We ran DFT (r2SCAN) on PbCd$_2$ZnSe$_4$ (Cm) and found that its volume per atom is 29 Å³ per atom.
When MgAg$_4$P$_2$ (P4$_2$/mnm) is calculated with MACE-MPA-0 (machine-learned potential), the bulk modulus B is 66 GPa.